Crystal, Symmetry, Theory, Result
O14 S2 Sm2 Te2 Zn1, P-1, DFT (r2SCAN), average QTAIM atomic volume of Sm 15.1 Å^3; average QTAIM atomic volume of Zn 8.5 Å^3; average QTAIM atomic volume of Te 19.4 Å^3; average QTAIM atomic volume of S 3.5 Å^3; average QTAIM atomic volume of O 15.1 Å^3
Ca1 In2 Pd1 Pt1, P4/nmm, DFT (r2SCAN), average QTAIM atomic volume of Ca 14.8 Å^3; average QTAIM atomic volume of Pd 23.4 Å^3; average QTAIM atomic volume of Pt 29.8 Å^3; average QTAIM atomic volume of In 21.0 Å^3
Cu3 Sr1, Pmmn, DFT (r2SCAN), average QTAIM atomic volume of Sr 21.1 Å^3; average QTAIM atomic volume of Cu 19.1 Å^3
Ba8 Pd1 Sn2, C2/m, DFT (r2SCAN), average QTAIM atomic volume of Ba 39.1 Å^3; average QTAIM atomic volume of Pd 52.8 Å^3; average QTAIM atomic volume of Sn 61.0 Å^3
Ag1 Au1 Ba1 Zn2, Imm2, DFT (r2SCAN), average QTAIM atomic volume of Ba 26.3 Å^3; average QTAIM atomic volume of Ag 22.8 Å^3; average QTAIM atomic volume of Au 28.1 Å^3; average QTAIM atomic volume of Zn 18.9 Å^3
Ba3 Ga1 Sn3, C2/m, DFT (r2SCAN), average QTAIM atomic volume of Ba 31.7 Å^3; average QTAIM atomic volume of Ga 26.8 Å^3; average QTAIM atomic volume of Sn 42.7 Å^3
K2InCrBr6, P21/c, r²SCAN+U+rVV10, average QTAIM atomic volume of K 22.1 Å^3; average QTAIM atomic volume of In 26.1 Å^3; average QTAIM atomic volume of Cr 10.6 Å^3; average QTAIM atomic volume of Br 38.2 Å^3
Ac2AgIrO8, P-1, DFT (r2SCAN), average QTAIM atomic volume of Ag 17.5 Å^3; average QTAIM atomic volume of Ac 20.4 Å^3; average QTAIM atomic volume of Ir 10.2 Å^3; average QTAIM atomic volume of O 12.8 Å^3
Cl8 Na2 Pu1 Tl1, P2/m, r²SCAN+U, average QTAIM atomic volume of Na 9.4 Å^3; average QTAIM atomic volume of Tl 18.2 Å^3; average QTAIM atomic volume of Pu 20.9 Å^3; average QTAIM atomic volume of Cl 34.2 Å^3
AgAsF6, P-31c, DFT (r2SCAN), average QTAIM atomic volume of Ag 20.4 Å^3; average QTAIM atomic volume of As 5.1 Å^3; average QTAIM atomic volume of F 14.3 Å^3
Na4TaN3, Ibca, DFT (r2SCAN), average QTAIM atomic volume of Na 9.2 Å^3; average QTAIM atomic volume of Ta 13.4 Å^3; average QTAIM atomic volume of N 22.3 Å^3
Co3 La3 Sb1, P21/m, DFT (r2SCAN), average QTAIM atomic volume of La 26.0 Å^3; average QTAIM atomic volume of Co 17.7 Å^3; average QTAIM atomic volume of Sb 43.1 Å^3
Cu2 O2 S1 Se1 Y2, P4mm, DFT (r2SCAN), average QTAIM atomic volume of Y 13.3 Å^3; average QTAIM atomic volume of Cu 12.8 Å^3; average QTAIM atomic volume of O 12.5 Å^3; average QTAIM atomic volume of Se 26.6 Å^3; average QTAIM atomic volume of S 22.3 Å^3
Al3 Si1 Sr2, Pmm2, DFT (r2SCAN), average QTAIM atomic volume of Sr 21.1 Å^3; average QTAIM atomic volume of Al 25.7 Å^3; average QTAIM atomic volume of Si 40.6 Å^3
Ba2InO, Cmcm, r²SCAN+rVV10, average QTAIM atomic volume of Ba 28.6 Å^3; average QTAIM atomic volume of In 40.7 Å^3; average QTAIM atomic volume of O 17.1 Å^3
Ni10GaB3, Fm-3m, DFT (r2SCAN), average QTAIM atomic volume of Ni 10.5 Å^3; average QTAIM atomic volume of Ga 11.8 Å^3; average QTAIM atomic volume of B 7.1 Å^3
Al6 Ba2 Ga3, P-62m, DFT (r2SCAN), average QTAIM atomic volume of Ba 26.3 Å^3; average QTAIM atomic volume of Ga 29.0 Å^3; average QTAIM atomic volume of Al 17.9 Å^3
Hf4 Ru5 Zr1, P4/mmm, DFT (r2SCAN), average QTAIM atomic volume of Hf 12.8 Å^3; average QTAIM atomic volume of Zr 12.9 Å^3; average QTAIM atomic volume of Ru 21.0 Å^3
AgNi5Te8, F-43m, DFT (r2SCAN), average QTAIM atomic volume of Ag 23.2 Å^3; average QTAIM atomic volume of Ni 13.5 Å^3; average QTAIM atomic volume of Te 28.8 Å^3
B2 Ir5 Mg2 W1, P4/mbm, DFT (r2SCAN), average QTAIM atomic volume of Mg 5.2 Å^3; average QTAIM atomic volume of W 13.3 Å^3; average QTAIM atomic volume of Ir 19.5 Å^3; average QTAIM atomic volume of B 6.3 Å^3
Ag1 Cu1 La2, Pmn21, DFT (r2SCAN), average QTAIM atomic volume of La 26.7 Å^3; average QTAIM atomic volume of Cu 25.1 Å^3; average QTAIM atomic volume of Ag 28.8 Å^3
Na6ZnS4, P63mc, DFT (r2SCAN), average QTAIM atomic volume of Na 9.9 Å^3; average QTAIM atomic volume of Zn 12.9 Å^3; average QTAIM atomic volume of S 39.9 Å^3
F6 K1 Li1 Ru1, P312, DFT (r2SCAN), average QTAIM atomic volume of K 20.2 Å^3; average QTAIM atomic volume of Li 3.0 Å^3; average QTAIM atomic volume of Ru 10.7 Å^3; average QTAIM atomic volume of F 15.7 Å^3
Ba1 Ge1 Sr2, Cmcm, DFT (r2SCAN), average QTAIM atomic volume of Ba 42.1 Å^3; average QTAIM atomic volume of Sr 31.7 Å^3; average QTAIM atomic volume of Ge 56.1 Å^3
Br4 Li1 Sr1 Tl1, P21/m, r²SCAN+rVV10, average QTAIM atomic volume of Li 3.5 Å^3; average QTAIM atomic volume of Tl 32.6 Å^3; average QTAIM atomic volume of Sr 19.7 Å^3; average QTAIM atomic volume of Br 39.6 Å^3
Cs1 K1 S2 Si1 Te1, C2/m, r²SCAN+rVV10, average QTAIM atomic volume of Cs 38.8 Å^3; average QTAIM atomic volume of K 23.5 Å^3; average QTAIM atomic volume of Si 8.8 Å^3; average QTAIM atomic volume of Te 53.1 Å^3; average QTAIM atomic volume of S 37.3 Å^3
Ca5 N5 Ta1, Pbcm, DFT (r2SCAN), average QTAIM atomic volume of Ca 13.4 Å^3; average QTAIM atomic volume of Ta 12.8 Å^3; average QTAIM atomic volume of N 19.8 Å^3
Mn6Fe6GeSi3, R-3m, DFT (r2SCAN), average QTAIM atomic volume of Mn 10.3 Å^3; average QTAIM atomic volume of Fe 11.3 Å^3; average QTAIM atomic volume of Ge 13.7 Å^3; average QTAIM atomic volume of Si 12.6 Å^3
Br1 Na1 O3, P213, DFT (r2SCAN), average QTAIM atomic volume of Na 8.8 Å^3; average QTAIM atomic volume of Br 13.6 Å^3; average QTAIM atomic volume of O 17.3 Å^3
Cd1 F6 Na1 Tl1, P42nm, DFT (r2SCAN), average QTAIM atomic volume of Na 8.1 Å^3; average QTAIM atomic volume of Tl 15.3 Å^3; average QTAIM atomic volume of Cd 14.7 Å^3; average QTAIM atomic volume of F 16.4 Å^3
Sc2ZrFeCu2Al3, Amm2, DFT (r2SCAN), average QTAIM atomic volume of Sc 11.6 Å^3; average QTAIM atomic volume of Zr 15.8 Å^3; average QTAIM atomic volume of Fe 25.1 Å^3; average QTAIM atomic volume of Cu 23.7 Å^3; average QTAIM atomic volume of Al 12.7 Å^3
B2 La3 Rh7, I4/mmm, DFT (r2SCAN), average QTAIM atomic volume of La 19.8 Å^3; average QTAIM atomic volume of Rh 18.6 Å^3; average QTAIM atomic volume of B 6.8 Å^3